Simulation summary

Crystal & Symmetry & Functional & Remark & Energy relative to the composition-weighted average of Rb4OBr2 and Cs4OBr2 in their I4/mmm forms [meV/atom] \\
\hline
orthorhombic Br2 Cs3 O1 Rb1 & Immm & vdW-DF-C09 & doubtful: it includes the strain energy of another functional's geometry & -12.40 \\
tetragonal Br2 Cs2 O1 Rb2 & I4/mmm & r²SCAN & - & -30.34 \\